Simulation summary

Ru(0001) bearing a full H adlayer in fcc hollows versus amorphous SiO$_{2}$ with 4.1 OH per nm², initial uptake of MoOCl4 with no inhibitor, precursor partial pressure 10 Pa by transition-state theory on r²SCAN+rVV10 (no better than guessing on published processes) (remark: this method missed its lab check on sticking probabilities; first steps on ideal surfaces, not a film's selectivity; one patch of a glass that a learned potential made; the limits are for a further step that takes 1 s or no time; the slab has a lower form; this approach missed its lab check on selectivity; uptake on H-covered Ru may be too low) => lower limit of log10 of the uptake rate on hydrogen-covered ruthenium over that on SiO$_{2}$ at 250 °C -10.1, lower limit of log10 of the uptake rate on hydrogen-covered ruthenium over that on SiO$_{2}$ at 400 °C -10.5, lower limit of log10 of the uptake rate on hydrogen-covered ruthenium over that on SiO$_{2}$ at 550 °C -10.6, upper limit of the log₁₀ uptake-rate ratio, H-covered Ru to SiO$_{2}$, at 250 °C 0.7, upper limit of the log₁₀ uptake-rate ratio, H-covered Ru to SiO$_{2}$, at 400 °C 0.7, upper limit of the log₁₀ uptake-rate ratio, H-covered Ru to SiO$_{2}$, at 550 °C 0.8